crystal, system, method, remark, "SAM thickness (uncoated surface's top atom to molecules' top atom, H atoms excluded) [Å]"
bare Pt(111), "ordered monolayer of the amine C6H7N (R-NH2 → RNH2*, R = phenyl), 4.28 molecules per nm², 2 per cell", rev-vdW-DF2, this kind of calculation missed its lab check; not every molecule is bonded to the surface, 5.7
bare Ag(111) surface, "ordered monolayer of the phosphonic acid C7H9O3P (R-PO(OH)2 → RPO3H* + ½ H2, R = benzyl), Γ = 3.47 molecules nm⁻², 1/cell", rev-vdW-DF2, this kind of calculation missed its lab check, 7.0
bare Ni(111) surface, "ordered monolayer of the amine C8H19N (R-NH2 → RNH2*, R = octyl), Γ = 3.85 molecules nm⁻², 1/cell", rev-vdW-DF2, this kind of calculation missed its lab check, 8.4
unmodified ZrO2(-111) in the monoclinic phase, "ordered monolayer of the sulfonic acid C6H6O3S (R-SO3H → RSO3* + H*, R = phenyl, H* on a surface anion), Γ = 2.25 molecules nm⁻², 1/cell", rev-vdW-DF2, this kind of calculation missed its lab check, 3.4
bare NiAl(110), "ordered monolayer of the alkyne C8H6 (R-C≡CH → RCC* + ½ H2, R = phenyl), 4.33 molecules per nm², 2 per cell", rev-vdW-DF2, this kind of calculation missed its lab check, 5.7
bare Ta(110) surface, "ordered monolayer of the carboxylic acid C13H10O2 (R-COOH → RCOO* + ½ H2, R = biphenyl-4-yl), Γ = 4.35 molecules nm⁻², 2/cell", rev-vdW-DF2, "this kind of calculation missed its lab check; a carboxylate has bent over, and binds through its carbon too", 10.1
bare w-ZnO(10-10), "ordered monolayer of the amine C18H39N (R-NH2 → RNH2*, R = octadecyl), Γ = 2.98 molecules nm⁻², 1/cell", rev-vdW-DF2, this kind of calculation missed its lab check, 13.2